{"compound": "dissociative electron attachment to gas-phase As2H4 yielding AsH2AsH⁻ + H", "system": "parent molecule: diarsane", "method": "ωB97M-V//ωB97X-D3(BJ)", "remark": "not checked against measurements", "minimum energy thermochemically required for the reaction at 0 K [eV]": 1.52}
{"compound": "amorphous Al2O3 with 7.2 OH per nm²", "system": "reaction O-H* + MoCl5 → O-MoCl4* + HCl at a full inhibitor layer of acetylacetone (enol) (bound by Hacac + OH* → C5H7O2* + H2O; 3.6 per nm²), less one molecule per cell,, 1.11 nm² cell", "method": "optB88-vdW//r2SCAN+rVV10", "remark": "not checked against measurements; a product has no bond to the surface, and might desorb; a surface atom is drawn up, over an unknown barrier; one patch of a glass that a learned potential made; the slab has a lower form", "ΔE, separated reactants → adsorbed products [eV]": -2.08, "reaction energy including product desorption, relative to the separated reactants [eV]": -1.66}
{"compound": "dissociation of gaseous CHF2CF2 into CHF2 and CF2", "system": "parent molecule: 1,1,2,2-tetrafluoroethyl radical", "method": "ωB97M-V//ωB97X-D3(BJ)", "remark": "not checked against measurements", "bond dissociation energy (BDE) at 0 K [eV]": 2.26}
{"compound": "amorphous InGaZnO4 of low density (5.53 g/cm³)", "system": "O atom (bonded to 1 In, 1 Ga and 1 Zn; 2.86 Å from the defect) at an O vacancy (charge +2; the missing O was bonded to 2 Ga and 1 Zn; nearest metals Ga at 1.8 Å, Zn at 2.0 Å, Ga at 2.1 Å, Ga at 3.3 Å and Ga at 3.7 Å)", "method": "r²SCAN", "remark": "such values missed their lab check; a learned potential made the glass", "electric quadrupole coupling constant C_Q of the O-17 nucleus [MHz]": 4.32, "asymmetry parameter η of the electric field gradient tensor": 0.04}
{"compound": "single F atom adsorbed on clean orthorhombic NiSi(010) (Pnma axes, b shortest)", "method": "rev-vdW-DF2", "remark": "not checked against measurements; probably depends on the cell's size; the thin slab distorts; the surface is metastable, as it has a lower form", "adatom binding energy relative to the free atom (negative = bound) [eV]": -5.548}
{"compound": "splitting of chemisorbed CH3NH into adsorbed CH2NH and a hydrogen adatom on Si-terminated MoSi2(112) with the tetragonal structure", "method": "harmonic transition-state theory on RPBE//rev-vdW-DF2", "log10 of the rate constant of the forward reaction in s⁻¹ at 200 °C": -1.7, "log10 of the rate constant of the forward reaction in s⁻¹ at 300 °C": 0.6, "log10 of the rate constant of the forward reaction in s⁻¹ at 400 °C": 2.2, "log10 of the reverse rate constant in s⁻¹ at 300 °C, per site at unit coverages": 5.2}
{"compound": "ZrO2 with the monoclinic P21/c structure and dual cation substitution by Ga (12.5%) and Ta (12.5%)", "system": "zero stress, one Zr24Ga4Ta4O64 special quasirandom structure (SQS)", "method": "HSE06 on r2SCAN+rVV10 geometries", "remark": "not checked against measurements", "top of the occupied states relative to that of the polar Pca2_1 phase, anion-aligned [eV]": -0.01, "CBO with respect to the polar Pca21 phase, aligned at the anions [eV]": -0.30}
{"compound": "one Fe atom on a free-standing octahedral (1T) TiS2 monolayer missing one S atom from its upper face", "system": "adsorption from the upper side, relaxed", "method": "r2SCAN+rVV10", "QTAIM charge of Fe [e]": 0.60, "Hirshfeld atomic spin moment, Fe [μ_B]": 2.77, "total magnetisation [μ_B]": 0.03, "distance of closest approach between Fe and S atoms [Å]": 2.18, "distance of closest approach between Fe and Ti atoms [Å]": 2.58}